Computed values

| crystal | space group | system | theory | density of states within about 0.4 eV of the Fermi level [states/eV per atom] | spin polarisation near the Fermi level [%] | net spin moment of the cell [μB] | largest spin moment on one atom [μB] |
|---|---|---|---|---|---|---|---|
| Co3Ag2Cu3 | P3m1 | platinum-on-copper substitution (site 2 of 3), 16.7% Pt | GGA-PBEsol | 0.730 | -54.88 | 10.44 | 1.774 |